DFT results

formula  space group  case  functional  μ(W) [μB]
Ru  P63/mmc  W impurity on the (0001) surface, unreconstructed, with the A step (close-packed, with a square microfacet), on the vicinal (01-19) surface with terraces 10.5 Å wide on average, between A and B steps in turn, one W per 8.1 Å of step, with W as an adatom on the terrace, in an hcp hollow  r2SCAN+rVV10 on rescaled PBEsol geometries  0.0